At the transition-state theory on rev-vdW-DF2//r2SCAN+rVV10 level, bis(ethylcyclopentadienyl)ruthenium adsorbed on a full inhibitor layer of trimethoxy(propyl)silane (bound by Si(nPr)(OMe)3 → SiC5H13O2* + CH2O* + ½ H2; 2.0 per nm²), less one molecule per cell, on clean (110) facet of W (1.48 nm² supercell) (remark: not checked against measurements; the reference layer relaxed to a lower form; with estimated vibrations) shows an Arrhenius Ea for molecular desorption at 250 °C of 1.78 eV, a log10 of the first-order rate constant for molecular desorption in s⁻¹ at 150 °C of -2.6, a log10 of the first-order rate constant for molecular desorption in s⁻¹ at 250 °C of 1.5 and a log10 of the first-order rate constant for molecular desorption in s⁻¹ at 350 °C of 4.3.
At the transition-state theory on rev-vdW-DF2//r2SCAN+rVV10 level, Mo(C6H6)2 adsorbed on amorphous Al2O3 with 7.2 OH/nm² (1.11 nm² supercell) (remark: not checked against measurements; a structure isn't fully relaxed; one patch of a glass that a learned potential made; the slab has a lower form) shows an Arrhenius Ea for molecular desorption at 250 °C of 0.68 eV, a log10 of the first-order rate constant for molecular desorption in s⁻¹ at 150 °C of 8.4, a log10 of the first-order rate constant for molecular desorption in s⁻¹ at 250 °C of 9.9, a log10 of the first-order rate constant for molecular desorption in s⁻¹ at 350 °C of 11.0 and a log10 of the first-order rate constant for molecular desorption in s⁻¹ at 450 °C of 11.7.
According to transition-state theory on rev-vdW-DF2//r2SCAN+rVV10, MoOF4 adsorbed on SiOCH, modeled as methylated amorphous SiO2 with 2.8 Si-CH3 and 1.4 OH per nm² (1.45 nm² supercell) (remark: not checked against measurements; one patch of a glass that a learned potential made; the slab may have a lower form) has an Arrhenius Ea for molecular desorption at 250 °C of 0.59 eV, a log10 of the first-order rate constant for molecular desorption in s⁻¹ at 150 °C of 10.0, a log10 of the first-order rate constant for molecular desorption in s⁻¹ at 250 °C of 11.3, a log10 of the first-order rate constant for molecular desorption in s⁻¹ at 350 °C of 12.2 and a log10 of the first-order rate constant for molecular desorption in s⁻¹ at 450 °C of 12.9.
At the transition-state theory on r2SCAN+rVV10 level, 1-octanethiol adsorbed on bare TiN(100) (1.78 nm² cell) (remark: not checked against measurements) shows an Arrhenius Ea for molecular desorption at 250 °C of 1.45 eV, a log10 of the prefactor of molecular desorption in s⁻¹ at 250 °C of 19.5, a log10 of the first-order rate constant for molecular desorption in s⁻¹ at 150 °C of 2.2, a log10 of the first-order rate constant for molecular desorption in s⁻¹ at 250 °C of 5.5, a log10 of the first-order rate constant for molecular desorption in s⁻¹ at 350 °C of 7.8 and a log10 of the first-order rate constant for molecular desorption in s⁻¹ at 450 °C of 9.3.
According to transition-state theory on optB88-vdW//r2SCAN+rVV10, dichlorobis(cyclopentadienyl)hafnium adsorbed on a full inhibitor layer of bis(dimethylamino)dimethylsilane (bound by SiMe2(NMe2)2 + H* → SiC4H12N* + C2H7N; 1.7 per nm²) on amorphous HfO2 with 6.7 OH/nm² (1.19 nm² supercell) (remark: not checked against measurements; one patch of a glass that a learned potential made; with estimated vibrations) has an Arrhenius Ea for molecular desorption at 250 °C of 0.78 eV, a log10 of the first-order rate constant for molecular desorption in s⁻¹ at 150 °C of 8.4, a log10 of the first-order rate constant for molecular desorption in s⁻¹ at 250 °C of 10.2 and a log10 of the first-order rate constant for molecular desorption in s⁻¹ at 350 °C of 11.4.
At the transition-state theory on r2SCAN+rVV10 level, aniline adsorbed on β-Si3N4(0001) with 6.0 OH and 6.0 NH per nm² (1.50 nm² cell) (remark: not checked against measurements; the slab has a lower form) shows an Arrhenius Ea for molecular desorption at 250 °C of 0.66 eV, a log10 of the prefactor of molecular desorption in s⁻¹ at 250 °C of 17.1, a log10 of the first-order rate constant for molecular desorption in s⁻¹ at 150 °C of 9.1, a log10 of the first-order rate constant for molecular desorption in s⁻¹ at 250 °C of 10.7, a log10 of the first-order rate constant for molecular desorption in s⁻¹ at 350 °C of 11.7 and a log10 of the first-order rate constant for molecular desorption in s⁻¹ at 450 °C of 12.4.
At the transition-state theory on optB88-vdW//r2SCAN+rVV10 level, MoOCl4 adsorbed on a full inhibitor layer of bis(dimethylamino)dimethylsilane (bound by SiMe2(NMe2)2 → SiC6H17N2* + ½ H2; 2.0 per nm²), less one molecule per cell, on bare Mo(110) (1.54 nm² cell) (remark: not checked against measurements; with estimated vibrations) shows an Arrhenius Ea for molecular desorption at 400 °C of 5.90 eV, a log10 of the first-order rate constant for molecular desorption in s⁻¹ at 250 °C of -39.3, a log10 of the first-order rate constant for molecular desorption in s⁻¹ at 400 °C of -26.6 and a log10 of the first-order rate constant for molecular desorption in s⁻¹ at 550 °C of -18.6.
At the transition-state theory on r2SCAN+rVV10 level, HfCl4 adsorbed on a full inhibitor layer of (dimethylamino)dimethyl(octyl)silane (bound by SiMe2(nOct)(NMe2) → SiC12H28N* + ½ H2; 1.3 per nm²), less one molecule per cell, on clean (111) facet of Cu (1.48 nm² supercell) (remark: not checked against measurements; with estimated vibrations) shows an Arrhenius Ea for molecular desorption at 250 °C of 1.55 eV, a log10 of the prefactor of molecular desorption in s⁻¹ at 250 °C of 16.8, a log10 of the first-order rate constant for molecular desorption in s⁻¹ at 150 °C of -1.7, a log10 of the first-order rate constant for molecular desorption in s⁻¹ at 250 °C of 1.9 and a log10 of the first-order rate constant for molecular desorption in s⁻¹ at 350 °C of 4.3.
According to transition-state theory on rev-vdW-DF2//r2SCAN+rVV10, (cyclopentadienyl)tris(dimethylamido)hafnium adsorbed on a full inhibitor layer of trimethylamine (bound by NMe3 → C3H8N* + ½ H2; 3.2 per nm²), less one molecule per cell, on clean (0001) facet of Ru (1.57 nm² supercell) (remark: not checked against measurements; with estimated vibrations) has an Arrhenius Ea for molecular desorption at 250 °C of 0.76 eV, a log10 of the first-order rate constant for molecular desorption in s⁻¹ at 150 °C of 10.0, a log10 of the first-order rate constant for molecular desorption in s⁻¹ at 250 °C of 11.7 and a log10 of the first-order rate constant for molecular desorption in s⁻¹ at 350 °C of 12.9.
According to transition-state theory on r2SCAN+rVV10, (cyclopentadienyl)trimethoxohafnium adsorbed on amorphous Ta2O5 with 4.7 OH/nm² (1.27 nm² supercell) (remark: not checked against measurements; includes a rearrangement of the surface; one patch of a glass that a learned potential made; the slab has a lower form) has an Arrhenius Ea for molecular desorption at 250 °C of 2.22 eV, a log10 of the prefactor of molecular desorption in s⁻¹ at 250 °C of 24.5, a log10 of the first-order rate constant for molecular desorption in s⁻¹ at 150 °C of -2.0, a log10 of the first-order rate constant for molecular desorption in s⁻¹ at 250 °C of 3.1, a log10 of the first-order rate constant for molecular desorption in s⁻¹ at 350 °C of 6.5 and a log10 of the first-order rate constant for molecular desorption in s⁻¹ at 450 °C of 9.0.